First-principles data

Fe5 In1 Mn2 (I4/mmm) by DFT (PBEsol) (remark: without LO-TO splitting) => highest Γ-point phonon frequency 295 cm-1
IrPtPdSi3 (P4mm) by MACE-MPA-0 (machine-learned potential) (remark: doubtful: it relaxed to a cell whose proportions differ from the given one's by over 8%; without LO-TO splitting) => highest Γ-point phonon frequency 327 cm-1
Cd3 Pb2 Se1 Te4 (I4mm) by MACE-MPA-0 (machine-learned potential) (remark: without LO-TO splitting) => highest Γ-point phonon frequency 149 cm-1
CoAu7Si2 (I4/mmm) by MACE-MPA-0 (machine-learned potential) (remark: without LO-TO splitting) => highest Γ-point phonon frequency 265 cm-1
rock-salt NbC (Fm-3m) by optB88-vdW (remark: without LO-TO splitting) => highest Γ-point phonon frequency 518 cm-1 [observed: zone-centre TO phonon 17 THz, or 567 cm⁻¹ (zone-centre optical mode, TO and LO not distinguished)]
ordered Hg0.6Zn0.4S (R3m) by PET-MAD-S 1.6 (machine-learned potential) (remark: without LO-TO splitting) => highest Γ-point phonon frequency 329 cm-1
Cu4 Mn1 Te4 (I-42m) by DFT (PBEsol) (remark: without LO-TO splitting) => highest Γ-point phonon frequency 215 cm-1
Ba1 Co1 P2 Rh1 (I-4m2) by DFT (PBEsol) (remark: without LO-TO splitting) => highest Γ-point phonon frequency 386 cm-1
Co3 Fe2 Ni2 (R3m) by MEAM (force field) (remark: without LO-TO splitting) => highest Γ-point phonon frequency 378 cm-1
ordered W0.5Mo2.5Al (P-4m2) by EAM (force field) (remark: without LO-TO splitting) => highest Γ-point phonon frequency 328 cm-1
Cu3 Ti4 (I4/mmm) by MACE-MPA-0 (machine-learned potential) (remark: without LO-TO splitting) => highest Γ-point phonon frequency 291 cm-1
ordered Sc0.6In0.2Al0.2N (R3m) by PET-MAD-S 1.6 (machine-learned potential) (remark: without LO-TO splitting) => highest Γ-point phonon frequency 726 cm-1
Sn7S3SeTe3 (R3m) by SevenNet-0 (machine-learned potential) (remark: without LO-TO splitting) => highest Γ-point phonon frequency 203 cm-1
N1 Sn1 Y3 (Pm-3m) by DFT (PBEsol) (remark: without LO-TO splitting) => highest Γ-point phonon frequency 424 cm-1
Ir1 Rh7 (Fm-3m) by GFN1-xTB (tight binding) (remark: without LO-TO splitting) => highest Γ-point phonon frequency 199 cm-1
Au2 Sb1 Sn1 (P4/mmm) by SevenNet-l3i5 (machine-learned potential) (remark: without LO-TO splitting) => highest Γ-point phonon frequency 111 cm-1
CaMg6Lu (P-6m2) by PBEsol+U (remark: without LO-TO splitting) => highest Γ-point phonon frequency 244 cm-1
C2N2O6S2 (C2/c) by MACE-MPA-0+D3(BJ) (machine-learned potential) (remark: doubtful: it relaxed to a cell whose proportions differ from the given one's by over 8%; without LO-TO splitting) => highest Γ-point phonon frequency 1545 cm-1
KInO2 (R-3m) by MACE-MPA-0 (machine-learned potential) (remark: without LO-TO splitting) => highest Γ-point phonon frequency 477 cm-1
At1 O4 Y3 (P4/mmm) by PET-MAD-S 1.6 (machine-learned potential) (remark: without LO-TO splitting) => highest Γ-point phonon frequency 563 cm-1
ordered AgAl0.25Ga0.75Se2 (C2) by SevenNet-l3i5 (machine-learned potential) (remark: without LO-TO splitting) => highest Γ-point phonon frequency 332 cm-1
CsTaBr6 (C2/m) by DFT (PBEsol) (remark: without LO-TO splitting) => highest Γ-point phonon frequency 225 cm-1
Hf1 V5 (Cmmm) by DFT (PBEsol) (remark: without LO-TO splitting) => highest Γ-point phonon frequency 260 cm-1
LiBi4Nb3O14 (C2/c) by DFT (r2SCAN) (remark: without LO-TO splitting) => highest Γ-point phonon frequency 851 cm-1
BaLiBi (P63/mmc) by WC (remark: without LO-TO splitting) => highest Γ-point phonon frequency 333 cm-1
Al1 Mg4 O7 Sc1 (P63/mmc) by rigid-ion Morse (force field) (remark: without LO-TO splitting) => highest Γ-point phonon frequency 796 cm-1
ordered InP0.25Sb0.75 (R3m) by PET-OMat-S (machine-learned potential) (remark: without LO-TO splitting) => highest Γ-point phonon frequency 279 cm-1
O4 Sc1 Y1 (Cm) by SevenNet-0 (machine-learned potential) (remark: without LO-TO splitting) => highest Γ-point phonon frequency 679 cm-1
Ta2V2Cr7FeMo4 (I-42m) by SevenNet-l3i5 (machine-learned potential) (remark: without LO-TO splitting) => highest Γ-point phonon frequency 311 cm-1
NbRuAl (Amm2) by PET-MAD-S 1.6 (machine-learned potential) (remark: without LO-TO splitting) => highest Γ-point phonon frequency 504 cm-1
Au1 Ni1 Rh4 Zn6 (I4/mmm) by MACE-MPA-0 (machine-learned potential) (remark: without LO-TO splitting) => highest Γ-point phonon frequency 220 cm-1
C1 Hf4 N1 Si2 (P-3m1) by DFT (PBEsol) (remark: without LO-TO splitting) => highest Γ-point phonon frequency 606 cm-1